Computed values

HfRb2S4 [Pbca, no. 61] by HSE06, with r²SCAN's spin-orbit correction → theoretical band gap in the photodiode 3.05 eV
hexagonal molybdenum ditelluride by HSE06, with r²SCAN's spin-orbit correction → theoretical band gap in the photodiode 1.17 eV